Computed values

r2SCAN+rVV10 predicts that ordered Ag2Te0.5S2.5 (Cm) has a formation energy from the elements of 0.04 eV per atom.